{"compound": "BaCd2O3", "space_group": "No. 71", "system": "(010)-oriented surface", "method": "r²SCAN", "surface energy σ [J/m²]": 0.72}
{"compound": "MgSiAsP", "space_group": "No. 24", "method": "r²SCAN", "electronic part of the relative permittivity (εel)": 8.19}
{"compound": "Cu2Ta2O7", "space_group": "No. 2", "method": "r2SCAN+U", "average volume per atom [Å3/atom]": 13.1}
{"compound": "Ba3Y4O9", "space_group": "R32", "method": "r2SCAN0, of the electrons alone, at long wavelengths", "birefringence δ": 0.016, "n": 1.882}